{"formula": "Ta2VFe3", "sg": "R-3m", "case": "spins parallel", "xc": "LDA", "DOS near EF (about ±0.2 eV) [states/eV per atom]": 1.470, "spin polarization near EF [%]": -10.77, "largest local magnetic moment (spin contribution) [Bohr magnetons]": 0.340}
{"formula": "intermetallic V2CrRh5", "sg": "Imm2, no. 44", "xc": "r²SCAN", "remark": "doubtful", "DOS near EF (about ±0.4 eV) [states/eV per atom]": 0.852, "spin polarization near EF [%]": 10.14, "largest local magnetic moment (spin contribution) [Bohr magnetons]": 2.708, "energy measured from that of the Amm2 ordering with an unlike-pair fraction of 100% [meV per atom]": 33.34}